First-principles data

Crystal  Method  Remark  Result
P4/nmm BaHfN2(001) on I41/amd ScPO4(110)  r2SCAN+rVV10 with HSE06 band edges  -  valence band offset E_v(film) − E_v(substrate) 5.44 eV; conduction band offset E_c(film) − E_c(substrate) 0.87 eV
Fm-3m BaF2 (111)/Fm-3m Tl2PtCl6 (111) heterojunction  r2SCAN+rVV10 with HSE06 band edges  -  valence band offset E_v(film) − E_v(substrate) -1.65 eV; conduction band offset E_c(film) − E_c(substrate) 4.63 eV
Fdd2 Sr3As4(110) on Fm-3m KF(100)  r2SCAN+rVV10 with HSE06 band edges  -  valence band offset E_v(film) − E_v(substrate) 5.75 eV; conduction band offset E_c(film) − E_c(substrate) -1.52 eV
I41/amd CaCrO4(110) on P63mc ZnO(10-10)  r2SCAN+rVV10 with HSE06 band edges  -  valence band offset E_v(film) − E_v(substrate) -1.43 eV; conduction band offset E_c(film) − E_c(substrate) -0.39 eV
F-43m CdSe (110)/P-4m2 AlInAs2 (100) [zincblende (110)] heterojunction, lattice match 3  HSE  this method missed its lab check  valence band offset E_v(film) − E_v(substrate) -0.79 eV; conduction band offset E_c(film) − E_c(substrate) -0.82 eV
Pnma SrZrO3(010) on I-4 ZnGa2Te4(100)  r2SCAN+rVV10 with HSE06 band edges  -  valence band offset E_v(film) − E_v(substrate) -0.92 eV; conduction band offset E_c(film) − E_c(substrate) 2.85 eV
P6_3/mmc MgMoN2 (10-12)/Pnma SrZrO3 (010) heterojunction  r2SCAN+rVV10 with HSE06 band edges  -  valence band offset E_v(film) − E_v(substrate) 3.35 eV; conduction band offset E_c(film) − E_c(substrate) -0.67 eV
P4/nmm AgLaOS (001)/P-4m2 Si3Ge (110) [diamond structure (100)] heterojunction  r2SCAN+rVV10 with HSE06 band edges  -  valence band offset E_v(film) − E_v(substrate) -0.93 eV; conduction band offset E_c(film) − E_c(substrate) 0.64 eV
Amm2 BaTiO3 (010)/R-3c AlF3 (10-14) heterojunction  r2SCAN+rVV10 with HSE06 band edges  -  valence band offset E_v(film) − E_v(substrate) 3.96 eV; conduction band offset E_c(film) − E_c(substrate) -3.27 eV
I222 Ag2BaSnSe4 (010)/Pnma PbBi2S4 (100) heterojunction  r2SCAN+rVV10 with HSE06 band edges  -  valence band offset E_v(film) − E_v(substrate) 0.77 eV
P-4m2 HgCdTe2 (001) [zincblende (100)]/Fm-3m Mg2Si (110) heterojunction  r2SCAN+rVV10 with HSE06 band edges  -  valence band offset E_v(film) − E_v(substrate) -0.73 eV; conduction band offset E_c(film) − E_c(substrate) -0.84 eV
Pmc2_1 InGaN2 (100) [wurtzite (11-20)]/P6_3/mmc CuAlO2 (10-10) heterojunction  r2SCAN+rVV10 with HSE06 band edges  -  valence band offset E_v(film) − E_v(substrate) 1.20 eV; conduction band offset E_c(film) − E_c(substrate) -0.71 eV